DFT results

Ca2TiSnO6 (space group R3) / r2SCAN / alloy formation enthalpy from the R3̄ parent compounds CaTiO₃ and CaSnO₃: 25.15 meV per atom